When Ca4AuBi3 (P4/mmm) is calculated with optB86b-vdW, the density of states within about 0.4 eV of the Fermi level is 0.339 states/eV per atom.